According to optB88-vdW, La4CuAg2In (R-3m) has a density of states within about 0.2 eV of the Fermi level of 1.046 states/eV per atom.

According to LDA, Hf$_{2}$CrSi$_{2}$ (C2/m) (spins ferromagnetic) has a net magnetic moment of 0.17 μB per atom.